DFT results

formula, space group, case, method, remark, result
gas-phase dissociative ionization e⁻ + MoCp2(OMe) → MoCp2 + OCH3⁺ (rearranged) + 2 e⁻, -, -, B2GP-PLYP-D3(BJ)//ωB97X-D3(BJ), not checked against measurements, thermochemical threshold energy at 0 K 10.00 eV
reduced-density amorphous InGaZnO4 (ρ = 4.75 g cm⁻³), -, "O atom (neighbours Zn at 2.08 Å (which has 4 O), In at 2.18 Å (6 O), In at 2.19 Å (5 O), In at 2.27 Å (5 O)), melt-quench model no. 3, without defects", r2SCAN, not checked against measurements; a learned potential made the glass, initial-state O 1s binding-energy shift (relative to its element's mean in the defect-free film) 0.34 eV
(2×1)-reconstructed Si0.5Ge0.5(100) with each dimer atom capped by one H, -, "(dimethylamino)trimethylsilane adsorbed, in-plane cell area 1.22 nm²", transition-state theory on ωB97M-V//r2SCAN+rVV10, not checked against measurements; one random arrangement of the alloy, log10 of the rate constant of molecular desorption in s⁻¹ (150 °C) 11.7; log10 of the rate constant of molecular desorption in s⁻¹ (250 °C) 12.7
one Bi atom on free-standing single-layer 1H-MoS2 with 3 vacant S columns around one ring, -, -, HSE06+rVV10 on r2SCAN+rVV10 geometries, not checked against measurements; leaving the opening costs more, barrier to pass through the sheet from where it lands 1.35 eV
HCl on O-precovered Ir(111) (5.8 O/nm²), -, slab cell with a surface area of 1.03 nm², rev-vdW-DF2, an adsorbed state may be short-lived, net Bader charge on the adsorbate 0.14 e; work function change on adsorption -0.47 eV; highest harmonic wavenumber of the adsorbate 2566 cm-1
low quartz (SiO2), -, "carbon–copper defect pair (C_Si–Cu_i), charge 0, spin 1/2, about C2 symmetry, nucleus: C with 2 O at 1.28 Å and 1 Cu at 1.91 Å, part of the defect, 1.91 Å from the atom with the most spin", HSE06, -, principal ¹³C hyperfine value (smallest in size) 322 MHz; principal ¹³C hyperfine value (middle in size) 330 MHz; principal ¹³C hyperfine value (largest in size) 372 MHz; core-polarization part of the isotropic ¹³C hyperfine coupling -9.58 MHz
Ga vacancy near the interface of Al2O3 on GaN(0001), -, "4.2 Å into the GaN from interface 2, the N face, (000-1), of GaN against Al2O3, at a site bonded to 4 N, Fermi level at the VBM of GaN, against α-Ga", r2SCAN, one site in one model; the defect moves or rebonds away from this site; includes a wider rearrangement of the stack; not converged with the cell's size; not checked against measurements, formation energy (charge +3) 6.51 eV; formation energy (charge +2) 7.19 eV
"amorphous multicomponent oxide with In, Ga and Zn cations in a mole ratio of 1:2:1", -, "O atom (bonded to 2 Ga and 1 Zn; 2.54 Å from the defect) at an O vacancy holding one H (charge +1; as H on metal; the missing O was bonded to 3 Ga; nearest metals Ga at 1.9 Å, Ga at 2.3 Å, Ga at 2.3 Å, Zn at 2.5 Å and Ga at 3.4 Å)", HSE06 on r2SCAN geometries, such values missed their lab check; a learned potential made the glass, quadrupole coupling C_Q of ¹⁷O 5.35 MHz
hydrogenated amorphous silicon carbonitride (SiCN:H) with 39% H (modelled as Si36N22C28H54), -, "reaction Si-H + H2S → Si-SH + H2 of one molecule with one Si-H bond, at one 1.5 Å bond picked for a low transition state, with the attacked Si bonded to 2 H, 1 N and 1 C, and the leaving H to 1 Si, with the molecule beside it, before it reacts", r2SCAN+rVV10, the glass is a bond-switching model, distance from the attacked Si to the leaving H 1.50 Å; distance from the attacked Si to the molecule's S 4.47 Å; distance from the molecule's S to the transferred H 1.34 Å; distance from the leaving H to the transferred H 3.94 Å
otherwise H-covered 4H-SiC(000-1) with bilayer steps, -, "band of the C-H stretch of CH bonded to three Si (one mode per cell) at the reacting site after the step SiH4(g) → SiH3* + H* (at an atom of a step's edge and the lower terrace's nearest (bare Si and bare C); with very narrow terraces), 2.6 nm² per periodic cell", PBEsol, the product may have lower forms, mean length of the stretching bonds 1.111 Å
beta-Ga2O3, C2/m, "silicon–oxygen defect pair (Si_Ga–O_i), charge 0, spin 1/2, on the Ga site with 4 O at a mean 1.84 Å, about C1 symmetry, nucleus: Ga with 6 O at 1.92 to 2.09 Å, 3.38 Å from the atom with the most spin", HSE06, this charge is never the stable one; the isotropic part lacks core polarization, principal ⁶⁹Ga hyperfine value (smallest in size) -21.6 MHz; principal ⁶⁹Ga hyperfine value (middle in size) -24.2 MHz; principal ⁶⁹Ga hyperfine value (largest in size) -24.5 MHz
GaAs, F-43m, "As knock-on, E_PKA = 15.7 eV, one run, T = 0 K, 144 atoms, CN = 4 (Ga), initial velocity along [0.17 -1 0.01], 48° off the PKA→bonded neighbor vector, impact parameter b = 1.6 Å to Ga 4.4 Å ahead", r2SCAN molecular dynamics, -, distance of the struck atom from its site (at 59.62 fs) 2.84 Å; distance of the struck atom from its site (at 91.76 fs) 3.52 Å; distance of the struck atom from its site (at 133.45 fs) 3.99 Å; distance of the struck atom from its site (at 200.95 fs) 4.76 Å; distance of the struck atom from its site (at 305.5 fs) 5.37 Å; distance of the struck atom from its site (at 455.5 fs) 4.97 Å
the aqueous equilibrium [PtCl2(H2O)2] ⇌ [PtCl2(OH)(H2O)]⁻ + H⁺, -, -, PBE0-D3(BJ)/SMD//B3LYP-D4 with 12 explicit outer waters, the same calculation in ωB97M-V/SMD missed its lab check; the method's mean absolute error on like measurements is 2.2 log units, pKa at 25 °C 2.9
tetragonal (P42/nmc) ZrO2 with Nb on 6.25% of the cation sites and N on 3.12% of the anion sites, -, "stress-free, one quasi-random Zr30Nb2O62N2 cell", PBEsol, not checked against measurements, shortest edge of the pseudocubic cell 5.066 Å; middle edge of the pseudocubic cell 5.068 Å; longest edge of the pseudocubic cell 5.182 Å
rutile TiO2, P4_2/mnm, substitutional ruthenium on the titanium site, HSE06, -, lowest stable charge -2 e
gaseous WHF2, -, name: difluorohydridotungsten, PBE0-D3(BJ)//ωB97X-D3(BJ), a ground state's spin is unsure, electronic energy of the doublet relative to the quartet 0.26 eV
inverse spinel SnZn2O4, P4_122, "substitutional gallium on the zinc site, at the 4a Wyckoff position, CN = 6 (O), d_avg = 2.13 Å, growth conditions most favourable for incorporation, Δμ(Ga) = -1.2 eV, Δμ(Zn) = -0.48 eV, zero = pure element", r2SCAN with HSE06 band edges, not checked against measurements, formation energy with Fermi level at valence band top (charge +1) -2.86 eV; formation energy with Fermi level in mid gap -1.22 eV
atomic C adsorbed on Hf/N-terminated HfN(100), -, -, rev-vdW-DF2, the program warned about an electronic state, shortest bond from adsorbate C to surface N 1.41 Å; shortest bond from adsorbate C to surface Hf 2.50 Å
LuAl3, Pm-3m, "disorder due to antisite defects, degree of long-range order η = 0.74, 1 for perfect order, 0 for a random alloy", r2SCAN on PBEsol geometries, -, density of states at the Fermi level 0.40 states/(eV atom); energy above the perfect crystal 0.151 eV/atom
"amorphous multicomponent oxide with In, Ga and Zn cations in a mole ratio of 1:3:2", -, "O atom (neighbours Ga at 1.81 Å (which has 4 O), In at 2.11 Å (5 O), In at 2.24 Å (6 O)), melt-quench model no. 4, without defects, 1 eV smearing, energy calibration from the experimental ZnO peak position", LAK with a full core hole on r2SCAN geometries, not checked against measurements; a learned potential made the glass, peak cross-section of the O K-edge absorption (1st of 4 peaks) 1.02 Mb; peak cross-section of the O K-edge absorption (2nd of 4 peaks) 0.66 Mb; peak cross-section of the O K-edge absorption (3rd of 4 peaks) 0.70 Mb; peak cross-section of the O K-edge absorption (4th of 4 peaks) 0.42 Mb
"Si(nPr)Cl3 adsorbed on Si(100)-(2×1), with one H on each dimer atom", -, "molecular adsorption, coverage 0.85 nm⁻²", HSE06-D3//r2SCAN+rVV10, not checked against measurements, adsorption energy (negative if bound) -0.55 eV
"SrTiO3 in the perovskite structure with 2 Y and 2 Al substituting for Sr and Ti, respectively, per 8 f.u.", -, "single stress-free SQS cell, P1, axes apc ≤ bpc ≤ cpc", LDA, "the same calculation in r2SCAN+rVV10 missed its lab check; the cell is polar, so this may be a frozen ferroelectric's response; omits the quantum motion that keeps real SrTiO3 non-polar", soft-mode frequency along a 140 cm-1; soft-mode frequency along b 80 cm-1; soft-mode frequency along c 140 cm-1; soft-mode share of the ionic permittivity along a 0.10; soft-mode share of the ionic permittivity along b 0.19; soft-mode share of the ionic permittivity along c 0.09
HBr adsorbed on bare NiAl(110), -, "coverage 1.08 per nm², intact", r2SCAN+rVV10, "at best metastable, as a reacted form is lower in r2SCAN+rVV10", deformation energy of the surface 0.00 eV; deformation energy of the adsorbate 0.04 eV; interaction energy of the deformed adsorbate and surface -0.33 eV; nonlocal dispersion term of the adsorption energy -0.12 eV; zero-point energy change on adsorption -0.01 eV; highest harmonic wavenumber of the adsorbate 1930 cm-1
perovskite modification of CaTiO3, -, "(001) film clamped to the lattice of SrRuO3, space group Pmn21", r2SCAN+rVV10, not checked against measurements, effective coordination number of Ti 5.4; largest displacement of Ti from its ideal site 0.17 Å; largest displacement of O from its ideal site 0.45 Å